First-principles data

compound & space group & theory & remark & highest-frequency Γ mode without LO–TO splitting [cm^-1] \\
\hline
Fe$_{2}$PtNi & Pmmm, no. 47 & EAM (force field) & without LO-TO splitting & 280 \\
BeCd$_{2}$SSe$_{2}$ & Imm2, no. 44 & PET-OMat-S (machine-learned potential) & without LO-TO splitting & 464 \\
Cd3Hg2SeTe4 & I-4m2 & PBE & without LO-TO splitting & 157 \\
Sn$_{3}$Te$_{2}$ & P2$_{1}$/m, no. 11 & MACE-MPA-0 (machine-learned potential) & without LO-TO splitting & 116 \\
Ti$_{2}$WSi$_{6}$ & C2/m, no. 12 & PET-MAD-S 1.6 (machine-learned potential) & without LO-TO splitting & 393 \\
CrMnB$_{8}$ & C2/m, no. 12 & PBE & without LO-TO splitting & 947 \\
ordered Cd$_{0.8}$Hg$_{0.2}$Te & R3m, no. 160 & PBEsol & without LO-TO splitting & 158 \\
CdHgSTe & R3m, no. 160 & Stillinger-Weber (force field) & without LO-TO splitting & 328 \\
NiAgAl2 & R3m & MACE-MPA-0 (machine-learned potential) & without LO-TO splitting & 306 \\
W$_{2}$MoS$_{4}$Se$_{2}$ & Cm, no. 8 & PET-OMat-S+D3(BJ) (machine-learned potential) & without LO-TO splitting & 428 \\
InGaS2 & R3m & PBE+D3(BJ) & without LO-TO splitting & 322 \\
Li$_{4}$BaN$_{2}$ & I4$_{1}$/amd, no. 141 & PET-OMat-S (machine-learned potential) & without LO-TO splitting & 641 \\